Crystal, System, Theory, Remark, Arrhenius Ea of the reaction from the adsorbed state at 250 °C [eV], "log k (base 10, k in s⁻¹) for the surface reaction from the adsorbed state at 250 °C", log10 of the rate constant of the reverse reaction in s⁻¹ at 250 °C, lg of the reactive collision probability at the surface at 250 °C
amorphous HfO2 with 6.7 F per nm², "reaction Ru(dmbd)(CO)3 → Ru(dmbd)(CO)2* + CO (Ru(dmbd)(CO)3 = tricarbonyl(2,3-dimethylbutadiene)ruthenium), 1.19 nm² cell, gas at 10 Pa", transition-state theory on optB88-vdW//r²SCAN+rVV10, r2SCAN+rVV10 missed its lab check on sticking probabilities; one patch of a glass that a learned potential made; the slab has a lower form, 1.23, 1.4, 10.1, -6.9